We ran HSE06 hybrid DFT on Ba substituting for Sr in SrCoGa5 (P4/mmm) (1 in 4) and found that its near-Fermi-level density of states (DOS, window half-width ≈ 0.4 eV) is 0.329 states/eV per atom. We ran HSE06 hybrid DFT on Zr substituting for Nb (7-fold site) in Nb2B3 (Cmcm) (12.5% Zr) and found that its near-Fermi-level density of states (DOS, window half-width ≈ 0.4 eV) is 0.234 states/eV per atom. We ran GGA-PBEsol on cubic NiAl₁₂ (Im3̄) and found that its near-Fermi-level density of states (DOS, window half-width ≈ 0.4 eV) is 0.413 states/eV per atom. When neutral xenon in an interstitial position (Xeᵢ) in hexagonal YPd₆Sb₄ (P6̄m2) (supercell of 33 atoms) is calculated with HSE12s, the near-Fermi-level density of states (DOS, window half-width ≈ 0.4 eV) is 0.315 states/eV per atom.